Simulation summary

hexagonal ordered Ta0.25Nb0.75N (P-6m2, no. 187), +1% isotropic strain within the (10-10) plane | PBEsol | DOS within ~0.2 eV of EF 0.193 states/eV per atom | elastic strain energy 4.350 meV per atom | average in-plane stress (σxx + σyy)/2 (tensile > 0) 6.737 GPa
orthorhombic Li3SbO4 (Pmn21, no. 31) | MACE-MPA-0 (machine-learned potential) | modulus of rigidity (Hill average) 31.21 GPa | E_Hill 79.90 GPa | Poisson's ratio (Voigt–Reuss–Hill average) 0.280 | speed of sound (longitudinal, polycrystalline) 5.360 km s⁻¹ | vt (polycrystal) 2.963 km s⁻¹ | Debye characteristic temperature from elastic data 428.6 K
Li5BiO (F-43m) | PBEsol (remark: without LO-TO splitting) | ω_max(Γ) 802 cm^-1
tetragonal TaLuO4 (P-4m2, no. 115) | PBEsol (remark: without LO-TO splitting) | ω_max(Γ) 660 cm^-1